| Formula | Symmetry | Functional | Result |
|---|---|---|---|
| AlGa5As2Sb4 | #21 | DFT-LDA | average distance d_avg from Al to the 4 nearest atoms 2.612 Å |
| BaCaAl7Ga | #3 | GGA-PBE | average distance d_avg from Al to the 4 nearest atoms 2.684 Å; average distance d_avg from Ga to the 4 nearest atoms 2.690 Å |